First-principles data

the reaction CH3CH(CH3)CH2CH(CH3)CH3* → CH3CH(CH3)CH2C(CH3)CH3* + H* on Ru(10-11) was studied in harmonic transition-state theory on r²SCAN+rVV10//rev-vdW-DF2 (remark: the same calculation in rev-vdW-DF2 missed its lab check on barriers), where its log10 of the forward rate constant in s⁻¹ (200 °C) equals 6.6, its log10 of the forward rate constant in s⁻¹ (300 °C) equals 7.7, its log10 of the forward rate constant in s⁻¹ (400 °C) equals 8.5, its log10 of the backward rate constant in s⁻¹ (300 °C, per site at unit coverages) equals 5.7 and its log10 of the reaction probability per collision from the gas (300 °C) equals -0.2.

the reaction COOH* → CO2* + H* on Rh(211) was studied in harmonic transition-state theory on RPBE//rev-vdW-DF2, where its log10 of the forward rate constant in s⁻¹ (200 °C) equals 4.1, its log10 of the forward rate constant in s⁻¹ (300 °C) equals 5.7, its log10 of the forward rate constant in s⁻¹ (400 °C) equals 6.8 and its log10 of the backward rate constant in s⁻¹ (300 °C, per site at unit coverages) equals 7.3.

Within harmonic transition-state theory on RPBE//rev-vdW-DF2, SiF(CH$_3$)$_2$* dissociation into SiFCH$_3$* and CH$_3$* on Ir(111) is found to have a log10 of the forward rate constant in s⁻¹ (200 °C) of 7.2, a log10 of the forward rate constant in s⁻¹ (300 °C) of 8.1, a log10 of the forward rate constant in s⁻¹ (400 °C) of 8.6 and a log10 of the backward rate constant in s⁻¹ (300 °C, per site at unit coverages) of 4.3.

the reaction Mo(CH2CHCH2)Cp(CO)2* → MoCp(CO)2* + CH2CHCH2* on Mo(110) precovered with 1.1 (Cp) per nm² (simulation cell of 1.75 nm² in the surface plane) was studied in harmonic transition-state theory on rev-vdW-DF2 (remark: this method missed its lab check on clean surfaces' barriers; it may split as it lands; the saddle has no imaginary mode on a rigid slab; may be too fast, as any rise to the separated fragments isn't counted), where its log10 of the forward rate constant in s⁻¹ (200 °C) equals 11.7, its log10 of the forward rate constant in s⁻¹ (300 °C) equals 11.9 and its log10 of the forward rate constant in s⁻¹ (400 °C) equals 12.0.